At the r2SCAN level, TiCoPtAl (space group Pmma) (uniaxially strained by +1.5% along [010], zero transverse strain) shows a computed E_gap of 0.00 eV.